{"compound": "reduced-density amorphous InGaZnO₄ (ρ = 5.24 g cm⁻³)", "system": "O atom (bonded to 2 In and 1 Ga; 2.94 Å from the defect) at an O vacancy holding one H (charge +1; as H on metal; the missing O was bonded to 1 In, 1 Ga and 1 Zn; nearest metals In at 2.1 Å, Zn at 2.4 Å, Ga at 3.3 Å, In at 3.5 Å and Zn at 3.7 Å)", "method": "HSE06 on r2SCAN geometries", "remark": "such values missed their lab check; a learned potential made the glass; includes a lasting rearrangement of the glass", "C_Q(¹⁷O) [MHz]": 5.58}